Within LAK on r²SCAN geometries, an O atom (bonded to 2 Ga and 1 Zn at 1.85 to 1.98 Å) in InGaZnO₄ in the amorphous state (defect-free, quenched sample 1) (remark: such values missed their lab check; a learned potential made the glass) is found to have a quadrupole coupling C_Q of ¹⁷O of 4.94 MHz.